MgCu2S2 [No. 164] by PBEsol (remark: without LO-TO splitting) => ω_max(Γ) 314 1/cm
CrB-type YGe, +2.4% shear strain between [010] and [100] by PBEsol (remark: without LO-TO splitting) => ω_max(Γ) 212 1/cm
SrZn2O3 [No. 71] by r²SCAN (remark: without LO-TO splitting) => ω_max(Γ) 586 1/cm
ordered Mg0.25Cd0.75O [No. 215] by PBEsol (remark: without LO-TO splitting) => ω_max(Γ) 496 1/cm